DFT results

threefold-coordinated Si atom bonded to two N and one O, close to the Si2N2O/Si(001) interface, 3.5 Å into the amorphous Si2N2O from interface 1, total charge 0, reaction: Si• + HF → Si-F + H by RPBE (remark: one path at one site in one model; the released atom ends up bonded, not free; an end point may not be fully relaxed; not checked against measurements) -> relative energy of the initial state (zero: separated neutral dangling bond and HF gas molecule) 0.48 eV, E_TS relative to neutral DB + HF(g) 1.36 eV, energy of the reaction-path end point relative to the neutral dangling bond and HF at infinite separation -0.07 eV, reaction energy at infinite separation of reactants and products -0.22 eV
an As dangling bond (backed by one As, one Ga and one In) near the interface of Al2O3 on As-terminated In0.5Ga0.5As(001), 1.4 Å into the In0.5Ga0.5As from interface 2, the lower As-terminated (001) face of In0.5Ga0.5As against Al2O3, total charge 0, reaction: among the atoms of As• + HF, a step that breaks As-H and forms As-H by r2SCAN+rVV10 (remark: one path at one site in one model; not checked against measurements) -> relative energy of the initial state (zero: separated neutral dangling bond and HF gas molecule) -1.63 eV, reaction energy at infinite separation of reactants and products 1.81 eV
Si dangling bond (three C back bonds) near the interface of SiO2 with the polar faces of 4H-SiC, 0.8 Å into the 4H-SiC from interface 1, the Si face, (0001), of 4H-SiC against SiO2, total charge 0, reaction: Si• + HF → Si-F + H by LC-ωPBE (remark: one path at one site in one model; the released atom ends up bonded, not free; not checked against measurements) -> relative energy of the initial state (zero: separated neutral dangling bond and HF gas molecule) -0.24 eV, energy of the reaction-path end point relative to the neutral dangling bond and HF at infinite separation -2.15 eV, reaction energy at infinite separation of reactants and products -0.06 eV
In dangling bond (back-bonded to two As and one O) near the HfO2/In-terminated InAs(001) interface, 0.3 Å into the InAs from interface 1, the upper cation-terminated (001) face of InAs against HfO2, total charge 0, reaction: In• + HF → In-F + H by RPBE (remark: one path at one site in one model; the released atom ends up bonded, not free; not checked against measurements) -> relative energy of the initial state (zero: separated neutral dangling bond and HF gas molecule) 0.54 eV, E_TS relative to neutral DB + HF(g) 1.01 eV, energy of the reaction-path end point relative to the neutral dangling bond and HF at infinite separation 0.25 eV, reaction energy at infinite separation of reactants and products 1.35 eV
a Si dangling bond (backed by three O) near the interface of SiO2 on Si(001) (model 3), 3.6 Å into the amorphous SiO2 from interface 2, total charge 0, reaction: Si• + HF → Si-F + H by LC-ωPBE (remark: one path at one site in one model; the released atom ends up bonded, not free; not checked against measurements) -> relative energy of the initial state (zero: separated neutral dangling bond and HF gas molecule) -0.29 eV, reaction energy at infinite separation of reactants and products -1.07 eV
near-interface Si dangling bond with three Si back-bonds at HfSiO4/Si(001), 0.6 Å into the Si from interface 1, the upper (001) face of Si against HfSiO4, total charge 0, reaction: Si• + HF → Si-F + H by LC-ωPBE (remark: one path at one site in one model; the released atom ends up bonded, not free; not checked against measurements) -> relative energy of the initial state (zero: separated neutral dangling bond and HF gas molecule) -0.33 eV, energy of the reaction-path end point relative to the neutral dangling bond and HF at infinite separation 0.35 eV, reaction energy at infinite separation of reactants and products 0.30 eV
a Si dangling bond (backed by two Si and one Ge) near the interface of HfO2/SiO2 on Si0.75Ge0.25(001) strained to Si, 0.4 Å into the Si0.75Ge0.25 from interface 1, the upper (001) face of Si0.75Ge0.25 against SiO2, total charge 0, reaction: among the atoms of Si• + HF, a step that breaks Ge-Si, Hf-F and O-H and forms Si-F and Si-H by r2SCAN (remark: one path at one site in one model; not checked against measurements) -> relative energy of the initial state (zero: separated neutral dangling bond and HF gas molecule) -1.92 eV, energy of the reaction-path end point relative to the neutral dangling bond and HF at infinite separation -1.12 eV, reaction energy at infinite separation of reactants and products 0.21 eV
threefold-coordinated Ge with two O and one Ge neighbours and an unpaired dangling bond, near the GeO2/Ge(001) interface (model 2), 1.1 Å into the amorphous GeO2 from interface 1, total charge 0, reaction: Ge• + HF → Ge-F + H by r2SCAN (remark: one path at one site in one model; an end point may not be fully relaxed; the path dips below its start; not checked against measurements) -> relative energy of the initial state (zero: separated neutral dangling bond and HF gas molecule) -0.25 eV
a Si dangling bond (backed by one Ge, one O and one Si) near the interface of HfO2/SiO2 on Si0.5Ge0.5(001) strained to Si, 0.7 Å into the Si0.5Ge0.5 from interface 1, the upper (001) face of Si0.5Ge0.5 against SiO2, total charge 0, reaction: Si• + HF → Si-F + H by HISS (remark: one path at one site in one model; the released atom ends up bonded, not free; an end point may not be fully relaxed; not checked against measurements) -> relative energy of the initial state (zero: separated neutral dangling bond and HF gas molecule) -0.05 eV, E_TS relative to neutral DB + HF(g) 1.17 eV, energy of the reaction-path end point relative to the neutral dangling bond and HF at infinite separation -0.73 eV, reaction energy at infinite separation of reactants and products -0.16 eV
three-coordinated Si defect (2 × Si, 1 × O neighbors) near the interface of Si(001) with Al2O3, 0.6 Å into the Si from interface 1, the upper (001) face of Si against Al2O3, total charge 0, reaction: Si• + HF → Si-F + H by HSE06 (remark: one path at one site in one model; the released atom ends up bonded, not free; not checked against measurements) -> relative energy of the initial state (zero: separated neutral dangling bond and HF gas molecule) -0.43 eV, energy of the reaction-path end point relative to the neutral dangling bond and HF at infinite separation -0.61 eV, reaction energy at infinite separation of reactants and products 0.18 eV
a Ga dangling bond (backed by three As) near the interface of HfO2 on GaAs(110), 1.0 Å into the GaAs from interface 2, the lower (110) face of GaAs against HfO2, total charge 0, reaction: Ga• + HF → Ga-F + H by RPBE (remark: one path at one site in one model; the released atom ends up bonded, not free; not checked against measurements) -> relative energy of the initial state (zero: separated neutral dangling bond and HF gas molecule) 0.62 eV, energy of the reaction-path end point relative to the neutral dangling bond and HF at infinite separation 0.04 eV, reaction energy at infinite separation of reactants and products 1.02 eV
•Ga≡N3 defect near the Al2O3/Al0.25Ga0.75N(0001) interface, 0.9 Å into the Al0.25Ga0.75N from interface 1, the Ga face, (0001), of Al0.25Ga0.75N against Al2O3, total charge 0, reaction: Ga• + HF → Ga-F + H by HSE06 (remark: one path at one site in one model; the released atom ends up bonded, not free; the reactants have a lower arrangement; not checked against measurements) -> relative energy of the initial state (zero: separated neutral dangling bond and HF gas molecule) 0.48 eV